Formula & Space group & Case & Method & Remark & Result \\
\hline
Si & - & defect pair of Au on a lattice site and an interstitial F atom, charge +1, Cs but nearly C3v symmetry, local vibrational mode: the only one found about its light atoms, mainly a stretch of Si-F & r2SCAN & further local modes may be missing & harmonic frequency ω 815 cm⁻¹; vibrational wavenumber in the harmonic approximation using a cell with 64 sites and a single k point 814 cm⁻¹; harmonic frequency with one ²⁸Si atom 1.62 Å from the defect's F replaced by ³⁰Si 805 cm⁻¹ \\
180° domain wall on the (010) plane of Pca2_1 Zr$_{0.750}$Ti$_{0.250}$O$_{2}$ & - & opposite tetragonal pattern on the two sides, polar layers in registry, local Pbca structure, one random alloy configuration, 168-site supercell & r2SCAN+rVV10 & - & lattice parameter a of a single domain 5.295 Å; lattice constant b (of a single domain) 4.983 Å; c-axis lattice constant of the single-domain state 5.030 Å \\
gaseous RuMeCl2 & - & name: dichloro(methyl)ruthenium & binary-encounter-Bethe (BEB) theory on Hartree-Fock orbitals with an ωB97M-V threshold & not checked against measurements; Hartree-Fock's electronic state may differ from DFT's & total electron impact ionisation cross-section at 70 eV 14.0 Å²; total electron impact ionisation cross-section at 100 eV 13.6 Å²; total electron impact ionisation cross-section at 200 eV 10.8 Å²; total electron impact ionisation cross-section at 500 eV 6.34 Å²; total electron impact ionisation cross-section at 1000 eV 3.84 Å² \\
elementary step cyclo[C(CHCH$_{2}$)CHCHCHCH]* + O* -> cyclo[C(CHCH)CHCHCHCH]* + OH* on the Mo(110) surface & - & - & harmonic transition-state theory on rev-vdW-DF2 & this method missed its lab check on barriers & 200 °C forward rate constant per site at unit coverages, log10(k/s⁻¹) 0.1; 300 °C forward rate constant per site at unit coverages, log10(k/s⁻¹) 2.3; 400 °C forward rate constant per site at unit coverages, log10(k/s⁻¹) 3.9; log10(k$_{rev}$/s⁻¹) at 300 °C, per site at unit coverages 8.3 \\
zinc blende Al0.75Sc0.25N with La on 16.7% of the cation sites & - & stress-free, one quasi-random Al28Sc12La8N48 cell & LDA & not checked against measurements & cell length a 4.625 Å \\
the reaction OH* → H* + O* on Ru(10-15) precovered with 8.9 O per nm² & - & 1.35 nm² cell & r2SCAN+rVV10//rev-vdW-DF2 & the same calculation in rev-vdW-DF2 missed its lab check on clean surfaces' barriers; the layer rearranges into a higher form than its reference, and a lower one may exist; the barrier may be too high, as the path starts above the reactants' lowest state; the search may have missed a lower arrangement of the layer & activation energy from the adsorbed reactant 1.48 eV; activation barrier for the back reaction starting from separately adsorbed products 0.80 eV \\
Ni$_{2}$CaP$_{2}$ & I4/mmm & Fuchs–Sondheimer p = 0, no grain-boundary scattering, averaged over orientations & RPBE + a Boltzmann size-effect model & not checked against measurements; its bulk resistivity comes from a calculation that missed its lab check & resistivity at 295 K for a film thickness of 5 nm 29.3 μΩ·cm; resistivity at 295 K for a film thickness of 10 nm 22.9 μΩ·cm; resistivity at 295 K for a film thickness of 20 nm 19.4 μΩ·cm; resistivity at 295 K for a film thickness of 50 nm 17.4 μΩ·cm \\
bulk AlF$_{3}$ crystal & R-3c & etch reaction AlF3(s) + 2 CH4(g) → AlF(CH3)2(g) + 2 HF(g) & HSE06-D3(BJ)//r2SCAN+rVV10 & only r2SCAN+rVV10 has a lab check's verdict & overall ΔE per removed atom 6.67 eV \\
bare surface of amorphous InGaZnO$_{4}$ & - & reaction HfCl3* → HfCl2* + Cl* (further dissociation; following HfCl4 → HfCl3* + Cl*; the grafted Hf is bonded to three O of the surface), 1.16 nm² surface cell & r2SCAN+rVV10 & one patch of a glass that a learned potential made; other bonds change too & TS bond length of the new Cl-Ga bond 2.62 Å; TS bond length of the scissile Hf-Cl bond 3.31 Å \\
hydroxylated hexagonal La$_{2}$O$_{3}$(0001) surface at a coverage of 10.0 OH nm⁻² & - & surface O atom (bonded to H and 2 La, and to Hf of the adsorbate; donating an H bond to O; 0.1 Å above the adsorbate-free surface's top heavy atom; one of 2 alike) beside the adsorbed product of the step O-H* + HfCl4 → O-HfCl3* + HCl, θ = 0.83 nm⁻² & r2SCAN ΔSCF on r2SCAN+rVV10 geometries & its lab check passed, but had no case like this; one of several forms of this termination; the surface is metastable, as it has a lower form; the substrate's O line converged slowly; the product may have lower forms; a little less sure, as it converged slowly & O 1s chemical shift referenced to the substrate's own O 1s line 2.68 eV; relaxation contribution to the O 1s chemical shift with respect to the substrate peak 1.21 eV \\
ferroelectric Pca2_1 Hf$_{0.5}$Zr$_{0.5}$O$_{2}$(111) film sandwiched between Ru(0001) electrodes under short-circuit conditions & - & 6 cation planes thick, ordered alloy, hcp Ru strained to fit the film, abrupt single-domain model, polarization counted from cubic fluorite, with Si in place of all the outermost cations at its top interface, polarized away from the top interface & PBEsol on r2SCAN+rVV10 geometries & the same calculation in HSE06 missed its lab check; the film became distorted at an interface & n-type SBH (polarization away from the interface) 1.41 eV; electron barrier height for polarization directed toward the interface 1.69 eV; depth of the valence-band maximum below the electrode Fermi level (P away from the interface) 2.52 eV; depth of the valence-band maximum below the electrode Fermi level (P toward the interface) 2.24 eV \\
octafluorocyclobutane adsorbed on bare Ti(0001) & - & coverage 0.84 per nm², reacted: split into 6 × F (on Ti) and C4F2 (on Ti), 6 C-F bonds opened & vdW-DF2 & the same calculation in r2SCAN+rVV10 missed its lab check; other products may be lower & E$_{ads}$ for reactive adsorption from the gas phase (negative if exothermic) -21.21 eV \\